Computed values

At the PBEsol on HSE06 geometries level, the Zn–Sc complex (Zn(Ga)–Sc(Ga)) in wurtzite gallium nitride (charge 0, spin 1/2, about Cs symmetry, nucleus: Ga with 4 N at 1.94 to 1.95 Å, 4.43 Å from the atom with the most spin, mean of 2 alike) (remark: the sign means little, as η is near 1) shows a quadrupole coupling eQVzz/h of ⁶⁹Ga of -2.04 MHz.